With r2SCAN meta-GGA, we obtain for TaNb$_3$Fe$_2$B$_4$ in Amm2 a maximum local magnetic moment of 2.30 Bohr magnetons, a saturation magnetisation μ_0M_s of 0.00 T, a magnitude of the spin polarisation of the Fermi-level density of states of 0.0 % and a ferromagnetic stabilization energy relative to the lowest competing magnetic order of -52 meV per magnetic atom. Calculations on Co$_{12}$P$_7$ in P-6 with r2SCAN meta-GGA yield a maximum local magnetic moment of 1.11 Bohr magnetons, a saturation magnetisation μ_0M_s of 0.00 T, a magnitude of the spin polarisation of the Fermi-level density of states of 0.0 % and a ferromagnetic stabilization energy relative to the lowest competing magnetic order of -11 meV per magnetic atom. Calculations on KIrTaO$_6$ in Imm2 with r2SCAN+rVV10 yield a maximum local magnetic moment of 0.98 Bohr magnetons, a saturation magnetisation μ_0M_s of 0.00 T and a ferromagnetic stabilization energy relative to the lowest competing magnetic order of -32 meV per magnetic atom. Calculations on Ca$_5$Fe$_3$O$_8$ in F222 with r2SCAN+U (remark: the magnetic order is undecided) yield a maximum local magnetic moment of 3.43 Bohr magnetons, a saturation magnetisation μ_0M_s of 0.23 T and a ferromagnetic stabilization energy relative to the lowest competing magnetic order of -7 meV per magnetic atom.